Calculated properties

* GaCo2Hf2 (space group Immm): r2SCAN meta-GGA first-neighbor distance r(Co–Co) 2.22 Å, minimum Co–Ga interatomic distance 2.47 Å, minimum Hf–Co interatomic distance 2.65 Å
* NaEu3(SO4)4 (space group Pm): r2SCAN meta-GGA minimum S–O interatomic distance 1.45 Å, minimum Eu–O interatomic distance 2.41 Å, minimum Na–O interatomic distance 2.43 Å
* NiBi2CaO6 (space group P2_1/c): r²SCAN+U minimum Ni–O interatomic distance 1.88 Å, minimum Bi–O interatomic distance 2.26 Å, minimum Ca–O interatomic distance 2.31 Å
* Yb2CuGe6 (space group C2/m): r2SCAN meta-GGA minimum Cu–Ge interatomic distance 2.39 Å, first-neighbor distance r(Ge–Ge) 2.46 Å, minimum Yb–Ge interatomic distance 2.98 Å
* NiCoYB2 (space group I-4m2): r2SCAN meta-GGA minimum Co–B interatomic distance 2.01 Å, minimum Ni–B interatomic distance 2.01 Å, minimum Y–B interatomic distance 2.83 Å
* Pr2NCl3 (space group Ibam): r2SCAN meta-GGA minimum Pr–N interatomic distance 2.35 Å, minimum Pr–Cl interatomic distance 2.87 Å
* C15H14O5S (space group P-1): r²SCAN+rVV10 minimum C–H interatomic distance 1.08 Å, minimum C–O interatomic distance 1.22 Å, first-neighbor distance r(C–C) 1.38 Å, minimum O–S interatomic distance 1.43 Å
* NpPaMnO6 (space group P2_1/c): r²SCAN+U minimum Mn–O interatomic distance 2.01 Å, minimum Np–O interatomic distance 2.03 Å, minimum Pa–O interatomic distance 2.08 Å
* AlTl3S3 (space group P2_1/c): r²SCAN+rVV10 minimum Al–S interatomic distance 2.21 Å, minimum Tl–S interatomic distance 2.95 Å
* SnAl5Sr3Ba2 (space group P-6m2): r2SCAN meta-GGA first-neighbor distance r(Al–Al) 2.70 Å, minimum Sr–Al interatomic distance 3.42 Å, minimum Sr–Sn interatomic distance 3.42 Å, minimum Ba–Al interatomic distance 3.66 Å
* CoRaO3 (space group P6_3/mmc): r²SCAN+U minimum Co–O interatomic distance 1.88 Å, minimum Ra–O interatomic distance 2.92 Å
* ZrPd5In4 (space group P4/mmm): r2SCAN meta-GGA minimum Zr–Pd interatomic distance 2.81 Å, minimum Pd–In interatomic distance 2.83 Å